HgCd5Te2Se4 in C2
functional: r2SCAN+rVV10
ρ: 6.06 g cm⁻³
decomposition energy (negative if stable): 33 meV/atom
E_coh per atom: 2.50 eV/atom

hexagonal YCo3B2 in P6/mmm, hexagonal
functional: DFT (r2SCAN)
ρ: 7.42 g cm⁻³
decomposition energy (negative if stable): 34 meV/atom
E_coh per atom: 5.52 eV/atom
D(EF): 0.32 per eV per atom

tetragonal BeGe2B2O8 in I41/acd, tetragonal
functional: DFT (r2SCAN)
ρ: 5.01 g cm⁻³
E_coh per atom: 5.76 eV/atom

tetragonal Zn(NO3)2 in I-42d, tetragonal
functional: r2SCAN+U+rVV10
ρ: 2.52 g cm⁻³

monoclinic Rb2Na2Bi2Si2O7(CO3)2 in C2, monoclinic
functional: r2SCAN+rVV10
ρ: 4.75 g cm⁻³
E_coh per atom: 5.16 eV/atom

tetragonal CaCo3As8O16 in P-4b2, tetragonal
functional: r2SCAN+U
ρ: 4.23 g cm⁻³
decomposition energy (negative if stable): 75 meV/atom

hexagonal CsLuO2 in P63/mmc, hexagonal
functional: r2SCAN+rVV10
ρ: 8.06 g cm⁻³
decomposition energy (negative if stable): -25 meV/atom
E_coh per atom: 5.68 eV/atom
experiment: CsLuO2 (phase not stated): density 7.8 g/cm³

cubic YPt2 in Fd-3m, cubic
functional: DFT (PBEsol)
ρ: 14.53 g cm⁻³
decomposition energy (negative if stable): -22 meV/atom
D(EF): 0.51 per eV per atom

ScZrRuCu in P4/nmm
functional: DFT (r2SCAN)
ρ: 7.31 g cm⁻³
decomposition energy (negative if stable): 50 meV/atom
E_coh per atom: 5.41 eV/atom
D(EF): 0.56 per eV per atom

Zn2AuAlTe4 in I-42m
functional: DFT (r2SCAN)
ρ: 6.13 g cm⁻³
decomposition energy (negative if stable): 24 meV/atom
E_coh per atom: 2.84 eV/atom

rhombohedral La3ScO6 in R-3, rhombohedral
functional: DFT (r2SCAN)
ρ: 5.61 g cm⁻³
decomposition energy (negative if stable): 44 meV/atom
E_coh per atom: 7.00 eV/atom

Ti5Pt2Cu3In3Sn2 in Cm
functional: DFT (r2SCAN)
ρ: 8.26 g cm⁻³
decomposition energy (negative if stable): 62 meV/atom
E_coh per atom: 4.45 eV/atom

cubic PtGaSi in F-43m, cubic
functional: DFT (r2SCAN)
ρ: 9.74 g cm⁻³
decomposition energy (negative if stable): 26 meV/atom
E_coh per atom: 4.94 eV/atom
D(EF): 0.34 per eV per atom

tetragonal Ni2Ge in P4/nmm, tetragonal
functional: DFT (r2SCAN)
ρ: 8.69 g cm⁻³
E_coh per atom: 4.63 eV/atom
D(EF): 0.261 per eV per atom

orthorhombic Cs2CuVTe4 in Fddd, orthorhombic
functional: r2SCAN+rVV10
ρ: 4.95 g cm⁻³
decomposition energy (negative if stable): -1 meV/atom
E_coh per atom: 3.33 eV/atom

hexagonal NaY2Se3 in P63/mmc, hexagonal
functional: DFT (r2SCAN)
ρ: 4.80 g cm⁻³
decomposition energy (negative if stable): 23 meV/atom
E_coh per atom: 4.80 eV/atom
D(EF): 0.24 per eV per atom

tetragonal Sm4Ni6Si6I in P-4m2, tetragonal
functional: DFT (r2SCAN)
ρ: 6.72 g cm⁻³
decomposition energy (negative if stable): 19 meV/atom
D(EF): 0.47 per eV per atom

rhombohedral Ag3ScSb2S6 in R-3, rhombohedral
functional: r2SCAN+rVV10
ρ: 4.46 g cm⁻³
E_coh per atom: 3.73 eV/atom

rhombohedral SiB31P32H in R3m, rhombohedral, spin polarisation off
functional: r2SCAN+rVV10
ρ: 2.97 g cm⁻³
E_coh per atom: 5.29 eV/atom

trigonal LiCu3Co6O12 in P-31m, trigonal
functional: DFT (r2SCAN)
ρ: 5.78 g cm⁻³
E_coh per atom: 4.65 eV/atom
D(EF): 0.408 per eV per atom

monoclinic Tl2ThBr6 in C2/c, monoclinic
functional: r2SCAN+rVV10
ρ: 6.51 g cm⁻³
decomposition energy (negative if stable): -28 meV/atom
E_coh per atom: 3.74 eV/atom

monoclinic K3GdBr6 in P21/c, monoclinic
functional: DFT (r2SCAN)
ρ: 3.44 g cm⁻³
decomposition energy (negative if stable): 6 meV/atom
E_coh per atom: 3.53 eV/atom

triclinic Ca6La6BiGa17O6S36 in P1, triclinic
functional: hybrid DFT (HSE06)
ρ: 3.83 g cm⁻³

NaHf3N4 in R-3m
functional: DFT (PBEsol)
ρ: 10.49 g cm⁻³
decomposition energy (negative if stable): 20 meV/atom
D(EF): 0.15 per eV per atom